{"formula": "reaction cyclo[C(CH3)CH2CH2CHCH]* → MeCpH* + H* on Ir(111)", "case": "MeCpH: 1-methylcyclopentadiene", "xc": "optB88-vdW//rev-vdW-DF2", "remark": "not checked against measurements", "reaction energy with each species adsorbed separately [eV]": -0.48}
{"formula": "gas-phase dissociative electron attachment e⁻ + ZnCl2(NHMe2) → ZnCl2⁻ + HNMe2", "xc": "PBE0-D3(BJ)//ωB97X-D3(BJ)", "remark": "not checked against measurements", "0 K thermochemical threshold energy [eV]": -0.08}
{"formula": "YNiAl2", "sg": "Cmcm", "case": "r2SCAN structure, axes a < c < b", "xc": "r²SCAN with spin–orbit coupling + Boltzmann transport with a constant mean free path", "remark": "not checked against measurements", "transverse Lorentz-force magnetoresistance Δρ/ρ (mean over three axes, B × MFP = 100 T nm) [%]": 1.2, "transverse Lorentz-force magnetoresistance Δρ/ρ (mean over three axes, B × MFP = 1000 T nm) [%]": 31, "three-axis-averaged longitudinal orbital magnetoresistance at Bλ = 100 T·nm [%]": 0.24, "three-axis-averaged longitudinal orbital magnetoresistance at Bλ = 1000 T·nm [%]": 6.7}
{"formula": "otherwise H-covered Ge(001)-2×1, with one Sb atom as the first atom's partner in its dimer", "case": "reaction Cl* + H* → HCl(g) (recombinative desorption) at neighbouring atoms of two dimers in one row (Ge-Cl and Ge-H), no H on Sb, 2.56 nm² cell", "xc": "r²SCAN+rVV10", "remark": "this method missed its lab check on barriers; no saddle was found", "forward activation energy [eV]": 2.33}
{"formula": "CH3C(CH2)CCH adsorbed on Ru/Si-terminated CsCl-type RuSi(110)", "xc": "rev-vdW-DF2", "remark": "this method missed its lab check", "binding energy to the surface (negative if bound) [eV]": -2.48, "formation energy referenced to gas-phase CH4 and H2 [eV]": 4.90}
{"formula": "amorphous In-Zn-O with In:Zn = 2:1", "case": "In atom (bonded to 5 O at 2.07 to 2.20 Å), undefected host, quenched structure no. 1", "xc": "r2SCAN", "remark": "such values missed their lab check, which had only other elements; a learned potential made the glass", "¹¹⁵In nuclear quadrupole coupling constant (C_Q) [MHz]": 142, "quadrupole asymmetry parameter η": 0.82}
{"formula": "β-RuP4", "sg": "P-1", "xc": "optB88-vdW//rev-vdW-DF2", "remark": "not checked against measurements", "free energy of formation from the elements (solid Ru + black phosphorus) at 200 °C, harmonic approximation [eV/atom]": -0.415, "free energy of formation from the elements (solid Ru + black phosphorus) at 300 °C, harmonic approximation [eV/atom]": -0.409, "free energy of formation from the elements (solid Ru + black phosphorus) at 400 °C, harmonic approximation [eV/atom]": -0.403}
{"formula": "low-density amorphous InGaZnO4 (5.53 g/cm³)", "case": "In atom (with a share of the trapped electrons; neighbours O at 2.14, 2.16 and 2.18 Å; nearest metal Zn at 2.54 Å; 2.04 Å from the defect) at an O vacancy holding one H (charge -1; as H on metal; the missing O was bonded to 2 In, 1 Ga and 1 Zn; nearest metals Zn at 1.6 Å, In at 2.0 Å, In at 2.7 Å, Ga at 3.3 Å and Zn at 3.4 Å)", "xc": "LAK ΔSCF on r²SCAN geometries", "remark": "not checked against measurements; a learned potential made the glass; metals trap two of the electrons, and in HSE06 such forms are almost never as stable as charge +1; includes a lasting rearrangement of the glass; without the cell's charged background, about 0.2 eV higher per unit of positive charge", "ΔBE(In 3d) relative to the In mean in the defect-free film [eV]": -0.39}
{"formula": "4H-SiC", "case": "carbon vacancy next to a substitutional boron impurity at the carbon site, 4H polytype, charge 0, spin 1/2, on the quasi-cubic site of C and the quasi-cubic site of C, about C1 symmetry, nucleus: C with 4 Si at 1.85 to 1.89 Å, 1.85 Å from the atom with the most spin", "xc": "HSE06", "isotropic ¹³C hyperfine coupling constant [MHz]": 25.8, "anisotropic ¹³C HFC A_aniso (A∥ = A_iso + 2A_aniso) [MHz]": 3.60, "Voronoi spin population of the atom [electrons]": 0.039, "s-projected spin magnetization within the atom's PAW sphere [electrons]": 0.004, "N_p↑ − N_p↓ in the atom's PAW sphere [electrons]": 0.018}
{"formula": "hydroxylated (101) surface of α-cristobalite SiO2, 4.9 OH nm⁻², all single silanols", "case": "reaction O-Hf(NEtMe)3* + H2S → O-Hf(NEtMe)2(SH)* + HNEtMe (co-reactant's ligand exchange; following O-H* + Hf(NEtMe)4 → O-Hf(NEtMe)3* + HNEtMe; the grafted Hf is bonded to one O and one OH of the surface), 1.63 nm² surface cell", "xc": "r²SCAN+rVV10", "ΔZPE_ads before reaction [eV]": 0.07, "change in zero-point energy from the separated reactants to the separated products [eV]": 0.16}
{"formula": "HF-modified H:Si0.5Ge0.5(100)-(2×1) (4.9 added HF/nm², originally one H per dimer atom)", "case": "recoil ejection of F from the surface, outward normal impulse on an outermost fluorine atom bound to 1 surface silicon atom, recoil energy 7.923 eV, one trajectory in a 1.22 nm² simulation cell at 0 K", "xc": "r²SCAN molecular dynamics", "restoring force on F at 6.27 fs [eV/Å]": 4.60, "restoring force on F at 13.78 fs [eV/Å]": 3.54, "restoring force on F at 22.68 fs [eV/Å]": 2.47, "restoring force on F at 33.18 fs [eV/Å]": 1.30, "restoring force on F at 46.68 fs [eV/Å]": 0.71, "restoring force on F at 63.18 fs [eV/Å]": 0.44}
{"formula": "reconstruction of the clean β-phase Si3N4 (0001) face, with 4.0 N removed per nm² and 3 F put in place of each", "case": "removal of one surface atom as SiF4(g), 1.50 nm² surface cell", "xc": "rev-vdW-DF2//r²SCAN+rVV10", "remark": "not checked against measurements; a rebuilt layer, which a real surface needn't reach; an upper bound", "E_removal (easiest site found, any ligands from the surface) [eV]": 5.66}
{"formula": "SiHCl3* → SiHCl2* + Cl* on the Si-terminated NbSi2(10-12) surface", "xc": "harmonic transition-state theory on rev-vdW-DF2", "remark": "this method missed its lab check on barriers; the path may rise further; only an estimate, as no saddle converged", "log10 k_fwd (s⁻¹) at 200 °C": 11.6, "log10 k_fwd (s⁻¹) at 300 °C": 11.7, "log10 k_fwd (s⁻¹) at 400 °C": 11.7, "log10 of the reverse rate constant in s⁻¹ at 300 °C, per site at unit coverages": 2.6, "log10 of the reaction probability per gas-surface collision at 300 °C": -1.2}
{"formula": "N-precovered Ru(0001) (5.9 N per nm²) with adsorbed RuOF", "case": "surface cell area 1.02 nm²", "xc": "rev-vdW-DF2", "shortest Ru-Ru bond length at the adsorbate/surface interface [angstrom]": 2.44, "minimum adsorbate–surface O–Ru distance [angstrom]": 2.00, "Ru–F bond distance in the adsorbate [angstrom]": 1.85, "Ru–O bond distance in the adsorbate [angstrom]": 1.78}
{"formula": "Si substituting for Al at the Σ3 (112)[1-10] symmetric tilt grain boundary in CsCl-type NiAl", "case": "one solute atom per 0.80 nm²", "xc": "PBEsol", "remark": "not checked against measurements", "effect of solute on work of separation, per solute atom, Rice-Wang (positive = cohesion-enhancing, negative = embrittling), ground-state solute site on either fracture surface [eV]": -0.25}
{"formula": "Co_2/F:Si(100)-(2×1), each dimer atom singly F-capped", "case": "lowest-energy motif found, surface reactions not excluded", "xc": "r²SCAN+rVV10", "remark": "this method missed its lab check; an atom lies within the surface; it reacts with the surface, and a lower structure may well be missing; the reference is hcp Co, though this method puts fcc lower", "energy per atom relative to the bulk metal [eV]": 1.03}